## CsCl-type TmTl (110) deposited on orthorhombic ZnGeN2 (010)
r2SCAN+rVV10 results
shortest nearest-neighbour distance across the interface: 2.13 Å
interface dipole potential step ΔV: -1.12 eV

## TaNi2Ga in contact with AlGaN2 (000-1)
r²SCAN results
interfacial energy: 1.20 J m⁻²

## IrGe on GaAs(001)
r²SCAN results
interfacial energy: 1.10 J m⁻²

## rock-salt HoAs (100) deposited on rhombohedral Al4C3 (0001)
r2SCAN+rVV10 results
remark: this method failed a lab check: work of separation
interface separation energy: 0.82 J m⁻²

## delafossite PtCoO2 (0001) deposited on sillenite Bi12SiO20 (100)
r2SCAN+rVV10 results
shortest nearest-neighbour distance across the interface: 1.99 Å

## TaPd2 in contact with β-Ga2O3 (001)
r²SCAN results
interfacial energy: 0.89 J m⁻²

## P63/mcm Zr5Ge3(10-10) on Fd-3m MgAl2O4(110)
r2SCAN+rVV10 with HSE06 band edges results
remark: this method failed a lab check: a barrier's change between two metals on one substrate
n-SBH: 2.88 eV
p-SBH: 4.39 eV

## Nb2C (01−12)/Au (001) interface
r2SCAN+rVV10 results
work of interfacial separation per unit area: 3.42 J m⁻²
min(W_sep, 2γ_metal): 2.79 J m⁻²
equilibrium contact angle: 0 deg
interfacial distance: 1.77 Å

## tetragonal AgInS2 (101)/tetragonal AgInSe2 (101) interface
r2SCAN+rVV10 with dielectric-dependent hybrid r2SCAN band edges results
remark: not checked against measurements
valence band step from AgInSe2 to AgInS2: -0.43 eV
conduction band step from AgInSe2 to AgInS2: 0.28 eV

## I-4 Ni3P(110) on P21/c As2Se3(010)
r2SCAN+rVV10 with HSE06 band edges results
remark: this method failed a lab check: a barrier's change between two metals on one substrate
n-SBH: 1.13 eV
p-SBH: 0.84 eV

## Pnma Sb2Se3(100) on P63/m Si3N4(10-10)
r2SCAN+rVV10 with HSE06 band edges results
valence band step from Si3N4 to Sb2Se3: 0.88 eV
conduction band step from Si3N4 to Sb2Se3: -3.57 eV

## HfB2 in contact with AlGaN2 (10-10)
r²SCAN results
interfacial energy: 2.17 J m⁻²

## PdSi on α-Ga2O3(11-20)
r²SCAN results
interfacial energy: -0.93 J m⁻²

## Fm-3m LaMg3(111) on R-3c Al2O3(01-12)
r2SCAN+rVV10 results
shortest nearest-neighbour distance across the interface: 1.97 Å
interface dipole potential step ΔV: 0.67 eV

## CdxMg1−xSe (x = 0.8125)/ZnxCd1−xSe (x = 0.125) (substrate: ZnTe(001))
HSE06 + SOC results
conduction band step from Cd0.8125Mg0.1875Se to Zn0.125Cd0.875Se: -0.151 eV
valence band step from Zn0.125Cd0.875Se to Cd0.8125Mg0.1875Se: -0.159 eV
calculated band gap Eg of Cd0.8125Mg0.1875Se: 1.740 eV
calculated band gap Eg of Zn0.125Cd0.875Se: 1.431 eV

## tetragonal Cu2ZnGeS4 (001)/monoclinic AlGa3N4 (010) [wurtzite (11-20)] interface
r2SCAN+rVV10 with HSE06 band edges results
valence band step from AlGa3N4 to Cu2ZnGeS4: 0.71 eV
conduction band step from AlGa3N4 to Cu2ZnGeS4: -1.36 eV